Computed values

| compound | space group | case | method | remark | result |
|---|---|---|---|---|---|
| D022 VAl3 | I4/mmm | neutral Al-on-V antisite, 36-atom cell, V-rich | SevenNet-0 (machine-learned potential) | - | E_form 0.9 eV |
| monoclinic SnGe2O6 | C2 | - | r²SCAN | doubtful: it includes the strain energy of another functional's geometry | E_f -1.7 eV/atom |